| Compound | Case | Functional | Remark | Result |
|---|---|---|---|---|
| ferroelectric orthorhombic hafnia | H interstitial paired with a native O interstitial (H_{i}–O_{i}), in its lowest form at each charge | HSE | not checked against measurements | lowest principal value of the elastic dipole tensor for q = +1, E_F = E_VBM (positive = expansive) 4.3 eV; elastic dipole tensor, middle principal component, q = +1, E_F at VBM, positive if the defect expands the lattice 10.8 eV; elastic dipole tensor, max. principal value (q = +1, E_F at VBM, > 0 for expansion) 20.2 eV |
| α-aluminum oxide | Ni interstitial (Ni_{i}), in its lowest form at each charge | HSE | the supercell may bias an open shell's anisotropy; not checked against measurements | lowest principal value of the elastic dipole tensor for q = +2, E_F = E_VBM (positive = expansive) 7.6 eV; elastic dipole tensor, middle principal component, q = +2, E_F at VBM, positive if the defect expands the lattice 7.6 eV; elastic dipole tensor, max. principal value (q = +2, E_F at VBM, > 0 for expansion) 37.3 eV |